Simulation summary

Calculations on a substitutional C impurity at the O site in α-quartz silica (charge 0, spin 1, about C1 symmetry, nucleus: O with 2 Si at 1.60 to 1.61 Å, 2.77 Å from the atom with the most spin) with r2SCAN on HSE06 geometries (remark: in a test radical the isotropic part was over 25% off the all-electron value) yield an isotropic ¹⁷O hyperfine coupling a of -5.84 MHz and an axial ¹⁷O hyperfine coupling b (A∥ = a + 2b) of -1.89 MHz. With DD-PBE0 on HSE06 geometries, we obtain for a defect pair of a substitutional Ti impurity at the Hf site and a missing O atom in monoclinic hafnia (charge 0, spin 1, on the O site with 3 Hf at a mean 2.08 Å, about C1 symmetry, nucleus: O with 4 Hf at 2.12 to 2.32 Å, 4.33 Å from the atom with the most spin) an isotropic ¹⁷O hyperfine coupling a of -5.45 MHz, an axial ¹⁷O hyperfine coupling b (A∥ = a + 2b) of -1.89 MHz, a quadrupole coupling eQVzz/h of ¹⁷O of -0.89 MHz and a net spin on the atom (in its Voronoi cell) of 0.060 electrons.